DFT results

We ran SCAN+rVV10 on monoclinic SbN (C2/m, no. 12) and found that its theoretical band gap E_g is 1.2 eV.